r2SCAN+D4 predicts that N substituting for O (next to 1 Cd and 3 Zn) in CdZn4O5 in I-4 (1 in 15) (remark: doubtful: it includes the strain energy of another functional's geometry) has a substitution energy of 4.65 eV.
DFT (LDA) predicts that Ga incorporated on the Ge sublattice (site 2 of 2) in ordered Sn$_{0.25}$Ge$_{0.125}$Si$_{0.625}$ in P3m1 (1 in 6) (remark: doubtful: it includes the strain energy of another functional's geometry) has a substitution energy of 0.15 eV.
PET-OMAD-S (machine-learned potential) predicts that S incorporated on the P sublattice (next to 1 Al and 3 Ga) in ordered Ga$_{3.5}$Al$_{0.5}$N$_{3}$P in P3m1 (1 in 8) has a substitution energy of -0.93 eV.
DFT-HSE06 predicts that Nb incorporated on the Te sublattice in a sheet of ZrTeS$_{4}$ (1 in 6) (remark: doubtful: it includes the strain energy of another functional's geometry) has a substitution energy of -3.45 eV.
DFT-PBEsol predicts that Au substituting for Pt in Y4PtIn3 in P4/mmm (1 in 4) (remark: doubtful) has a substitution energy of 0.56 eV.
r2SCAN+rVV10 predicts that Ga incorporated on the In sublattice in Mg$_{8}$Ag$_{2}$In in Imm2 (1 in 4) has a substitution energy of -0.14 eV.
DFT-PBEsol predicts that K substituting for Sr in perovskite SrHfS3 in Pnma (1 in 8) (remark: doubtful) has a substitution energy of 3.37 eV.
DFT-HSE06 gives Zn incorporated on the Hg sublattice (site 2 of 2) in ordered Cd$_{0.5}$Hg$_{0.5}$Te in P3m1 (1 in 8) (remark: doubtful: it includes the strain energy of another functional's geometry) a substitution energy of -0.58 eV.
PET-OMat-S (machine-learned potential) predicts that Nb incorporated on the Mg sublattice in zincblende magnesium selenide (1 in 27) has a substitution energy of 3.44 eV.
DFT-PBEsol gives Co incorporated on the Pd sublattice (next to 4 Pd and 8 V) in V$_{2}$Pd$_{3}$ in I4/mmm (1 in 15) a substitution energy of 0.28 eV.
DFT-r2SCAN gives Bi substituting for Pb in PbHg3Te4 in P-43m (1 in 4) (remark: doubtful) a substitution energy of 0.69 eV.
DFT (LDA) gives Cu incorporated on the Ca sublattice in CaMnF$_{6}$ in R$\bar{3}$ (1 in 4) (remark: doubtful: it includes the strain energy of another functional's geometry) a substitution energy of 8.56 eV.
SCAN gives Ir incorporated on the Cr sublattice in C15 NbCr$_{2}$ in Fd$\bar{3}$m (1 in 16) (remark: doubtful: it includes the strain energy of another functional's geometry) a substitution energy of -1.38 eV.
DFT-PBEsol predicts that Nb substituting for Zr (8-fold site) in Zr5MnSb3 in P63/mcm (1 in 20) has a substitution energy of 0.85 eV.
DFT (LDA) gives S incorporated on the N sublattice (site 3 of 7) in ScGa$_{3}$Al$_{3}$N$_{7}$ in Cm (1 in 21) (remark: doubtful: it includes the strain energy of another functional's geometry) a substitution energy of 2.74 eV.
DFT-r2SCAN predicts that Bi incorporated on the Sb sublattice in Sc$_{4}$C$_{2}$SbP in P$\bar{6}$m2 (1 in 4) has a substitution energy of 0.26 eV.
vdW-DF-C09 gives Mg incorporated on the Al sublattice (site 1 of 3) in Ga$_{3}$Al$_{3}$P$_{5}$Sb in Cm (1 in 9) (remark: doubtful: it includes the strain energy of another functional's geometry) a substitution energy of 0.63 eV.
DFT (LDA) gives Hf substituting for Ti in β-Al2TiO5 in Cmcm (1 in 6) (remark: doubtful: it includes the strain energy of another functional's geometry) a substitution energy of -0.86 eV.
DFT-HSE06 predicts that Bi substituting for Ta in M-type GdTaO4 in C2/c (1 in 4) (remark: doubtful: it includes the strain energy of another functional's geometry) has a substitution energy of 8.35 eV.
DFT-PBEsol gives Pd incorporated on the Ru sublattice in VRuCoSi$_{3}$ in R3m (1 in 4) a substitution energy of -0.01 eV.
TPSS predicts that S incorporated on the Te sublattice (next to 6 Sn) in PbSnSeTe in R$\bar{3}$m (1 in 8) (remark: doubtful: it includes the strain energy of another functional's geometry) has a substitution energy of 0.02 eV.
AM05 gives Cl substituting for S in NaCNS in Pnma (1 in 8) (remark: doubtful: it includes the strain energy of another functional's geometry) a substitution energy of 1.44 eV.
DFT-PBEsol gives Fe incorporated on the vanadium sublattice (8-fold site) in V$_{3}$Ag$_{2}$ in I4/mmm (1 in 15) a substitution energy of 0.25 eV.
DFT-HSE06 gives Ge incorporated on the Bi sublattice in bismuth indate in R3c (1 in 8) a substitution energy of 0.87 eV.